Simulation summary

According to r2SCAN+D3(BJ)+SOC, V5Sb4 (space group I4/m) has a calculated bandgap energy of 0.00 eV.
According to HSE06, the (001) surface plane of Pd8Pt (space group I4/mmm) (3.9 Å thick) has a calculated bandgap energy of 0.00 eV.
According to PBEsol, the (110) surface plane of Mo4Ta5 (space group I4/mmm) (13.6 Å thick) has a calculated bandgap energy of 0.00 eV.
According to HSE06, a slab cut parallel to the (10-10) plane of AgHf6Sb2 (film thickness ~13 Å, plane indexed on the ordered lattice) has a calculated bandgap energy of 0.00 eV.